Simulation summary

When Zn3S2Se (space group R3m) (+1.5% biaxial strain in the (0001) plane) is calculated with mBJ, the calculated electronic band gap is 3.1 eV.

We ran HSE06 on NbYS4 (space group I41/a) and found that its calculated electronic band gap is 1.7 eV.

We ran r2SCAN+D3(BJ) on NbReSSe3 (space group P3m1) and found that its calculated electronic band gap is 0.0 eV.

We ran DD-RSH-CAM on Cd5MgS6 (space group Cm) (-1.2% equibiaxial strain in (010)) and found that its calculated electronic band gap is 3.0 eV.

When Cu4PtHf (space group F-43m) is calculated with SOGGA11, the calculated electronic band gap is 0.0 eV.

When VMnIn (space group I4mm) is calculated with PBEsol, the calculated electronic band gap is 0.0 eV.

We ran r2SCAN+rVV10 on GeO (space group Imm2) (at p = 1 GPa) and found that its calculated electronic band gap is 2.4 eV.

We ran r2SCAN on AlIn3N3As (space group Pmm2) and found that its calculated electronic band gap is 0.0 eV.

When ZnSn3O4 (space group Pmm2) is calculated with CAM-B3LYP, the calculated electronic band gap is 3.5 eV.

Experimentally, ZnSiAs2 (chalcopyrite, I-42d) has a band gap of 1.7 eV (298 K). We ran HSE06 on ZnSiAs2 (space group R3m) and found that its calculated electronic band gap is 0.0 eV.

We ran HSE06 on ScBaSiF (space group P4/nmm) (biaxially strained by +1.5% in the (100) plane, cell otherwise fixed) and found that its calculated electronic band gap is 1.4 eV.

When Sn3Si5 (space group R3m) (at p = 4 GPa) is calculated with HSE06, the calculated electronic band gap is 0.7 eV.